Simulation summary

Formula, System, Theory, Remark, Rh-C distance in the transition state (breaking bond) [Å], Magnitude of the transition state's imaginary frequency (rigid slab) [cm-1], Net Bader charge on the adsorbate in the transition state [e], Zero-point correction to the forward barrier [eV]
reaction Rh(hfac)(CO)2* → Rh(CO)2* + hfac* on Rh(111) precovered with 11.4 Al per nm², "1.57 nm² cell, hfac: hexafluoroacetylacetonate", rev-vdW-DF2, the layer has a lower arrangement that the search missed; the surface itself rearranges; the search may have missed a lower arrangement of the layer, 3.15, 47, -3.85, -0.03